First-principles data

## monoclinic Pb3TiO5 (lead titanium oxide) (No. 4), hole transport
HSE06 with spin–orbit coupling results
highest power factor over relaxation time (300 K): 4.4 ×10¹⁰ W/(m K² s)
highest power factor over relaxation time (600 K): 10 ×10¹⁰ W/(m K² s)
highest power factor over relaxation time (900 K): 14 ×10¹⁰ W/(m K² s)